Simulation summary

Within vdW-DF2, (benzene)(1,3-cyclohexadiene)ruthenium adsorbed on W(110), with half a layer of O in threefold hollows (2×1) (coverage 0.88 per nm², reacted: split into RuC6H8 (on O and W) and C6H6 (unbound), 6 Ru-C bonds opened) (remark: not checked against measurements; other products may be lower) is found to have an adsorption energy with surface reaction, referenced to the gas-phase molecule (exothermic negative) of -2.51 eV. Within CCSD(T)//PBE0-D3(BJ), the gas-phase reaction Al(CH2CHCH2)(N(CH3)2)2 → Al(CH2CHCH2)(N(CH3)2) + N(CH3)2 (remark: not checked against measurements) is found to have a heat of reaction, ΔH, at 298 K of 394.0 kJ mol⁻¹. the gas-phase dissociative electron attachment e⁻ + HfCl(OH)2 → HfCl(OH)⁻ + OH was studied in ωB97M-V//ωB97X-D3(BJ) (remark: not checked against measurements), where its thermochemical threshold at 0 K equals 4.75 eV. wurtzite GaN co-doped with Ca (8.33% of cation sites) and Sn (8.33% of cation sites) (fully relaxed Ga40Ca4Sn4N48 supercell, one special quasi-random structure) was studied in r2SCAN+rVV10 (remark: not checked against measurements), where its lattice parameter a equals 3.252 angstrom and its c lattice parameter equals 5.258 angstrom. Within transition-state theory on optB88-vdW//r2SCAN+rVV10, the reaction O-H* + MoOCl4 → O-MoOCl3* + HCl on α-cristobalite SiO2(101) slab terminated by single silanols at a coverage of 4.9 nm⁻² (1.63 nm² supercell, gas pressure 10 Pa) (remark: r2SCAN+rVV10 missed its lab check on sticking probabilities; a lower path may exist) is found to have an activation energy of the reaction from the adsorbed state, from the local Arrhenius slope at 250 °C of 0.64 eV, a log k (base 10, k in s⁻¹) for the surface reaction from the adsorbed state at 250 °C of 6.8, a log10 of the reverse rate constant in s⁻¹ at 250 °C of 7.9 and a log10 of the reaction probability per surface collision at 250 °C of -2.1. The reaction BH3(g) → BH2* + H* (dissociative adsorption) at the two atoms of one dimer (bare Si and bare Si) on clean Si0.25Ge0.75(001)-(2×1) surface of a layer commensurate with the silicon lattice (−3.0% in-plane strain) (surface cell area 2.36 nm²) was studied in rev-vdW-DF2//r2SCAN+rVV10 (remark: not checked against measurements; one random arrangement of the alloy), where its adsorption energy prior to reaction, negative for binding equals -1.83 eV and its E_rxn (product vs. separated reactants) equals -1.79 eV. Within PBEsol on HSE06 geometries, the Mn_In defect in cubic In2O3 (charge +1, spin 3/2, on the In site with 6 O at a mean 2.18 Å, about S6 symmetry, nucleus: Mn with 6 O at 1.96 Å, part of the defect and with the most spin) (remark: transition-metal guests' couplings missed their lab check; the orbital term is left out, and may be large) is found to have a ⁵⁵Mn isotropic hyperfine coupling constant of -115 MHz and a ⁵⁵Mn anisotropic hyperfine coupling b (A∥ = a + 2b) of 6.59 MHz. CO2 on TiN(111) terminated by a complete O layer in the following N positions, with H on one third of the O (coverage 1.08 × 10¹⁴ cm⁻², molecular state) was studied in rev-vdW-DF2 (remark: not checked against measurements; an idealized termination), where its energy of adsorption, negative when adsorption is favorable equals -0.37 eV. A Zn atom (bonded to 4 O; 3.83 Å from the defect) at an O vacancy holding one H (charge -1; as H on metal; the missing O was bonded to 2 In, 1 Ga and 1 Zn; nearest metals Zn at 2.1 Å, Ga at 2.2 Å, In at 2.6 Å, Ga at 3.2 Å and In at 3.2 Å) in amorphous InGaZnO4 of low density (4.75 g/cm³) was studied in r²SCAN (remark: not checked against measurements; a learned potential made the glass; it may ionize in a larger cell; metals trap two of the electrons, and in HSE06 such forms are almost never as stable as charge +1; includes a lasting rearrangement of the glass; without the cell's charged background, about 0.2 eV higher per unit of positive charge; with the core hole its sign may differ), where its initial-state Zn 1s core-level binding energy shift relative to the Zn average in the defect-free film equals -0.21 eV and its initial-state contribution to the Zn 1s binding energy shift, referenced to the same atom with no defect present equals 0.02 eV. Within rev-vdW-DF2, Hf/N-terminated HfN(100) with adsorbed CH2C (remark: the program warned about an electronic state) is found to have a q_ads (Bader) of -1.03 e, a ΔWF on adsorption, 1.03 nm² per adsorbate of 0.25 eV and a harmonic ν_max of the adsorbate of 2979 1/cm. a random zinc-blende Cd0.5Mg0.5Te alloy was studied in r²SCAN, where its mean QTAIM (Bader) charge of Mg equals 1.60 e, its mean QTAIM (Bader) charge of Cd equals 0.63 e and its mean QTAIM (Bader) charge of Te equals -1.12 e. Zr5Ni4Al (P4/m) (after r2SCAN structural relaxation) was studied in LAK + Boltzmann transport with a constant mean free path (remark: the same calculation in r2SCAN missed its lab check), where its initial slope dρ_H/dB of the ordinary Hall resistivity for B ∥ a at 295 K (negative if electron-like) equals 5.99 ×10⁻¹⁰ m³/C, its ordinary weak-field Hall coefficient at 295 K with the field along the c axis (negative for electron-like carriers) equals 1.01 ×10⁻¹⁰ m³/C and its orientationally averaged weak-field ordinary Hall coefficient at 295 K equals 4.33 ×10⁻¹⁰ m³/C. one K atom on free-standing pristine monolayer 1T-ZrS2 was studied in HSE06+rVV10 on r2SCAN+rVV10 geometries (remark: the same calculation in r2SCAN+rVV10 missed its lab check; may not be converged), where its saddle-point energy for passing through, measured from the free-atom limit equals 3.55 eV. Cleavage on the (10-10) plane of WC (P-6m2) (WC-type structure, cut between atomic planes 1.68 Å apart, with C outermost on one side and W on the other) was studied in PBEsol on rescaled r2SCAN geometries (remark: not checked against measurements), where its ideal work of separation to form two surfaces relaxed with (1×1) periodicity equals 7.60 J/m², its ideal work of separation W_sep to create two unrelaxed surfaces equals 8.69 J/m² and its ideal cleavage strength (rigid separation, estimated at the opening where the r2SCAN stress peaks) equals 69.0 GPa. electron-impact dissociative attachment of CdI2 gas forming CdI and I⁻ was studied in PBE0-D3(BJ)//ωB97X-D3(BJ) (remark: not checked against measurements), where its thermochemical threshold at 0 K equals -0.10 eV. Within HSE, the Ni_B defect in zinc blende BAs (q = -1, 2 unpaired spins) (remark: from a small supercell, whose images affect the defect strongly) is found to have a Ni-As bond length (4 nearest As atoms) of 2.21 angstrom.